O on C's site with added H near the interface of nitrided SiO2 on the polar faces of 4H-SiC, nitrided SiO2/4H-SiC interface 1 (Si face, (0001)), 6.8 Å into the 4H-SiC; HSE06 (remark: one site in one model; the passivant doesn't stay bonded at the defect; not checked against measurements); ΔEb (positive if bound) with respect to H_i 4.9 Å deep in the 4H-SiC, EF = E_VBM(4H-SiC) -0.74 eV; H trapping energy relative to the H interstitial 4.9 Å into 4H-SiC (positive = bound), EF at the gap center of 4H-SiC 1.71 eV; binding energy (bound if positive) versus interstitial H at a depth of 4.9 Å in 4H-SiC, Fermi energy at the CBM of 4H-SiC 0.46 eV